DFT results

the gas-phase reaction Y(NH2)3 → Y(NH2)2 + NH2; a collision-limit estimate on ωB97M-V//PBE0-D3(BJ) (remark: not checked against measurements); upper limit of log10 k∞ (k∞ in s⁻¹) at 200 °C -27.1; upper limit of log10 k∞ (k∞ in s⁻¹) at 300 °C -19.2; upper limit of log10 k∞ (k∞ in s⁻¹) at 400 °C -13.6
gas-phase reaction e + WOCl$_{4}$(OH$_{2}$) → WCl$_{4}$(OH$_{2}$) + O⁺ + 2e; B2GP-PLYP-D3(BJ)//ωB97X-D3(BJ) (remark: not checked against measurements); minimum energy thermochemically required for the reaction at 0 K 19.97 eV
the reaction AlH(acac)* → AlH* + acac* on Al-terminated θ-CuAl2(001), acac: acetylacetonate; harmonic transition-state theory on optB88-vdW//rev-vdW-DF2 (remark: the same calculation in rev-vdW-DF2 missed its lab check on barriers; the surface itself rearranges); log10 of the forward rate coefficient in s⁻¹ at 200 °C 4.0; log10 of the forward rate coefficient in s⁻¹ at 300 °C 5.6; log10 of the forward rate coefficient in s⁻¹ at 400 °C 6.8; log10 of the site-normalized backward rate constant in s⁻¹ at unit coverages, 300 °C 8.1
FeScB$_{4}$ in Pbam, r²SCAN geometry, c < a < b setting; PBEsol; average Fermi velocity 3.26 ×10⁵ m/s
gaseous SiCl2(thf)⁺, doublet, cation of: dichloro(tetrahydrofuran)silicon; ωB97X-D3(BJ); distance between the central Si atom and a coordinating Cl atom 2.011 angstrom; interatomic distance d(Si-O) 1.755 angstrom; ∠Cl–Si–Cl 114 degrees; smallest angle between Si–Cl and Si–O bonds at the same Si atom 104 degrees; largest Cl–Si–O bond angle 105 degrees
gaseous SnMe(OMe)3, name: trimethoxo(methyl)tin; ωB97M-V without VV10//ωB97X-D3(BJ) (remark: not checked against measurements); α$_{iso}$ (static, electronic) 14.7 Å³
2,2,6,6-tetramethyl-3,5-heptanedione (enol) adsorbed on α-cristobalite SiO2(101) with 2.4 OSiMe3 and 2.4 OH per nm², molecular adsorption, coverage 0.61 nm⁻²; HSE06-D3//r2SCAN+rVV10 (remark: not checked against measurements; one of several forms of this termination); adsorption energy, defined as E(adsorbate/surface) − E(surface) − E(free adsorbate) -0.82 eV
metallic rhodium in Fm$\bar{3}$m, freestanding 0.66-nm-thick (111)-oriented thin film, 3-atomic-layer slab, ordered F adsorption on the top side at a coverage of 8 × 10¹⁴ atoms/cm²; PBEsol on rescaled r2SCAN geometries (remark: this method missed its lab check on elements' work functions); (Φ$_{top}$ + Φ$_{bottom}$)/2 5.87 eV
monoclinic HfO2(010) between TiN(001) electrodes with 3.7 more O per nm², Ti atom (bonded to 5 N at 2.06 to 2.13 Å; 2.2 Å from the defect's centre; 2.1 Å into the electrode from the electrode's outer plane) at an N vacancy (4.2 Å into the electrode from the electrode's outer plane) in a stack; r2SCAN ΔSCF (remark: atoms' shifts narrowly missed their lab check; one small model of the interface); Ti 2p core-level shift (CLS) referenced to the same atom in the defect-free cell -0.32 eV
Cl at the Σ13 (431) symmetric tilt grain boundary about [$\bar{1}$11] in fcc Cu, solute concentration at the boundary of 1 atom/0.98 nm²; PBEsol (remark: only its sign in r2SCAN was checked against measurements); Rice-Wang change in work of separation per solute atom, solute left in its as-cleaved position (negative if embrittling) -2.71 eV
bare Ru(0001) slab, Cl atom (bonded to Ga, and to Ru of the surface; one of 3 alike) of intact adsorbed GaCl3, surface coverage 0.99 nm⁻²; PBEsol ΔSCF on r2SCAN+rVV10 geometries (remark: its lab check passed, but had no case like this; at best metastable, as a reacted form is lower); binding energy E$_{b}$ of the chlorine 2p3/2 level with respect to the Fermi energy after calibration to one experimental line 198.62 eV
carbon in Fd$\bar{3}$m, N interstitial; r2SCAN; nearest-neighbor N-C distance (charge state +1) 1.26 angstrom; nearest-neighbor N-C distance (charge state -1) 1.27 angstrom
gas-phase reaction WF6 + Si(CH3)(OSiH3)3 → W(CH3)F5 + SiF(OSiH3)3, second reactant: a molecular model of a methyl; surface modeled: a low-k organosilicate; PW6B95-D3(BJ)//ωB97X-D3(BJ) (remark: not checked against measurements); ΔH of reaction at 298 K 24.2 kJ mol⁻¹
hafnium monosilicide in Pnma, substitutional Si on the Hf sublattice paired with a single Hf vacancy; r2SCAN (remark: not checked against measurements; a lower path may exist); activation volume of migration along the c axis 9.0 Å³; attempt frequency ν* along the c axis (Vineyard) 3.3 THz; unstable-mode frequency (magnitude) at the saddle point for diffusion along [001] 1.1 THz
InAs (F-43m) with Si replacing 3.12% of the In atoms (5.6×10²⁰ cm⁻³), periodic dopant array, charge state q = 0, cell fixed to the undoped r2SCAN+rVV10 lattice, no SOC; TASK on r2SCAN geometries (remark: not checked against measurements; the Fermi level is uncertain; the sampled k-points may miss some valleys); E$_{F}$ − E$_{C}$ 1.256 eV
monoclinic ZrO2 in P21/c, C on O's site next to Si on Zr's site, charge -2, on the O site with 4 Zr at 2.15 to 2.27 Å; r2SCAN; Bader atomic charge at a single O site (distance to defect centre: 2.0 Å) -1.47 e; Bader atomic charge at a single O site (distance to defect centre: 2.2 Å) -1.49 e; Bader atomic charge at a single Zr site (distance to defect centre: 2.5 Å) 2.51 e; Bader atomic charge at a single O site (distance to defect centre: 2.5 Å) -1.48 e; Bader atomic charge at a single O site (distance to defect centre: 2.7 Å) -1.29 e; Bader atomic charge at a single Zr site (distance to defect centre: 2.7 Å) 2.54 e